Computed values

monoclinic holmium chromium oxide (Ho$_{2}$CrO$_{6}$) [P2$_{1}$/m] was studied in r2SCAN, where its mean linear thermal expansion coefficient at 300 K within the full quasi-harmonic approximation (r2SCAN) equals 7.2 ppm/K and its absolute ratio of negative- to positive-Grüneisen mode contributions to thermal expansion at 300 K, calculated with r²SCAN equals 11 %.
TaNiSi [Pnma] was studied in r2SCAN, where its mean linear thermal expansion coefficient at 300 K within the full quasi-harmonic approximation (r2SCAN) equals 7.4 ppm/K, its absolute ratio of negative- to positive-Grüneisen mode contributions to thermal expansion at 300 K, calculated with r²SCAN equals 0.0 % and its absolute difference between the r2SCAN mean linear thermal expansion coefficient from 300 to 1000 K and 8 × 10⁻⁶/K equals 0.1 ppm/K.
rhombohedral tin triphosphide [R$\bar{3}$m] was studied in r2SCAN, where its mean linear thermal expansion coefficient at 300 K within the full quasi-harmonic approximation (r2SCAN) equals 13.8 ppm/K and its absolute ratio of negative- to positive-Grüneisen mode contributions to thermal expansion at 300 K, calculated with r²SCAN equals 1 %.